First-principles data

6-atom molybdenum cluster supported on bare β-Si3N4(0001), most stable structure located, not reacted with the substrate / PBEsol (remark: the same calculation in r2SCAN+rVV10 missed its lab check; an atom lies within the surface; includes a change of depth between the clusters; the program warned about an electronic state; a cluster reacted with the surface in this method; the surface is metastable, as it has a lower form; the flat form isn't level) / fragmentation energy, N → 4 + 2 atoms, both fragments adsorbed -2.09 eV